Simulation summary

Q: What does HSE06 give for the Ag interstitial in orthorhombic PbZrO₃?
A: The d_min(Ag–O), q = +3 is 1.99 angstrom, the d_min(Ag–O), q = +1 is 2.19 angstrom and the d_min(Ag–O), q = -1 is 2.36 angstrom.